Ba<sub>3</sub>Ge<sub>6</sub>N<sub>2</sub>O<sub>12</sub> [P-3, no. 147] / r²SCAN / E<sub>g</sub> (r2SCAN, no SOC) 3.89 eV
CeCs<sub>2</sub>PaSe<sub>4</sub> [P2/m, no. 10] / HSE / computed E<sub>gap</sub> 0.0 eV
C3H5BrN2O [P21/c] / r2SCAN+rVV10 / electron DOS mass m<sub>de</sub> 2.0 m0 / conduction band effective density of states N<sub>c</sub> at 300 K 7e+19 cm^-3 / energy separation to the next conduction band 0.12 eV / effective mass of holes 3.7 m0 / m<sub>dh</sub>* 8.8 m0 / hole effective density of states (Nv) at 300 K 6.6e+20 cm^-3
AuFeLa<sub>4</sub> [C2/c, no. 15] / r²SCAN / volume per atom 30 Å^3/atom